Simulation summary

1. wolframite-type scandium tantalate (space group P2/c): hybrid DFT (HSE06) theoretical smallest direct gap 5.83 eV, theoretical E_g^SOC 5.82 eV